cubic BAs [F-43m, No. 216], B-site Sn, energetically preferred configuration in each charge state / r²SCAN (remark: not checked against measurements) / isotropic principal value of the elastic dipole (positive if it expands the crystal) (charge 0): 21.2 eV
zincblende GaP, Ga-site vanadium, energetically preferred configuration in each charge state / DD-r2SCAN (remark: not checked against measurements) / isotropic principal value of the elastic dipole (positive if it expands the crystal) (charge 0): 1.4 eV